Br-modified Ge(100) (12.5 Br atoms/nm² added to the clean p(2×2) buckled-dimer surface), recoil ejection of GeBr2 from the surface, entire GeBr2 fragment knocked perpendicularly away from the surface, initially held by 2 Ge–Ge bonds with its Ge atom 1.57 Å lower than the highest atom, lateral cell area 1.28 nm², 0 K | r2SCAN | pre-kick average length of its Ge-Ge surface bonds: 2.54 Å | ⟨d(Ge-Br)⟩ within the group before the kick: 2.31 Å | Q_Bader(group) before recoil: 0.02 e